Calculations on Ar_i in rhombohedral barium titanate with r2SCAN meta-GGA (remark: the guest may have taken a host atom's site) yield a minimum Ar–O interatomic distance in charge state +3 of 2.36 Å, a minimum Ar–O interatomic distance in charge state +2 of 2.31 Å and a minimum Ar–Ti interatomic distance in charge state 0 of 2.42 Å.